crystal, system, method, remark, transition-state energy relative to the separated reactants [eV], "E_TS − E_IS, with the adsorbed state as initial state (IS) [eV]"
amorphous HfO2 with 6.7 OH per nm², "reaction [C8H17O3P]H* + Hf(NMe2)4 → [C8H17O3P]Hf(NMe2)3* + HNMe2 (Hf(NMe2)4 = tetrakis(dimethylamido)hafnium) at a full inhibitor layer of octylphosphonic acid (bound by OctPO3H2 + OH* → PC8H17O3* + H* + H2O; 5.0 per nm²), less one molecule per cell,, 1.19 nm² cell", optB88-vdW//r²SCAN+rVV10, "not checked against measurements; from a constrained structure, not a true saddle; one patch of a glass that a learned potential made; the reference layer relaxed to a lower form", 3.58, 4.64